DFT results

Task: estimate the MACE-MPA-0 (machine-learned potential) result for V₃AlN (Cmcm).
Answer: heat of formation -0.7 eV atom⁻¹

Q: What does GGA-PBEsol give for the (110) surface of MgIrCoAl (F-43m) (12.6 Å film)?
A: The avg. NN distance rNN is 2.526 Å, the slab thickness d between the centres of the outermost atoms is 11.33 Å and the minimum atomic pair distance r_min is 2.456 Å.

Q: What does HSE give for the HfTi₂C(100) surface (Cmmm) (11.4 Å film)?
A: The average DOS within approximately ±0.2 eV of the Fermi level is 0.643 states/eV per atom.

Task: estimate the sX-LDA result for LiCaGaF₆ (P312).
Answer: calculated minimum direct energy gap 9.274 eV

Q: What does r2SCAN-L give for the neutral La self-interstitial (Laᵢ) in LaAgOSe (P4/nmm) (32-atom cell)?
A: The total magnetization of the cell is 1 μ_B and the largest on-site spin moment is 0.160 μ_B.

Task: estimate the HSE result for the Zr₃RhCo₂Ga₃(101̄0) surface (P6̄2m) (6.0 Å film).
Answer: average DOS within approximately ±0.2 eV of the Fermi level 0.812 states/eV per atom

Q: What does r²SCAN give for Pt5NiGe3 (Cm)?
A: The average DOS within approximately ±0.4 eV of the Fermi level is 0.263 states/eV per atom.

Q: What does GGA-PBEsol give for ScZrSe (P4/nmm)?
A: The lowest optical phonon frequency at Γ (imaginary shown as negative) is 91.29 cm^-1.

Q: What does r²SCAN give for a substitutional Nb impurity at the Ti site (NbTi) in Zr₃TiO₈ (P4̄3m) (1 in 4)?
A: The total magnetization of the cell is 1 μ_B.

Task: estimate the GGA-PBEsol result for the FePt₂Ni(100) surface (I4̄m2) (9.3 Å film).
Answer: work function φ 5.1 eV

Q: What does WC give for a neutral Sb vacancy (VSb) in In₄As₃Sb (I4̄2m) (32-atom cell, from the pure elements) (remark: doubtful: it includes the strain energy of another functional's geometry)?
A: The E_f is 2.3 eV.

Task: estimate the v2-sregTM result for the BaSrPdAl(112̄0) surface (R3m) (4.4 Å film) (remark: doubtful).
Answer: average DOS within approximately ±0.2 eV of the Fermi level 0.859 states/eV per atom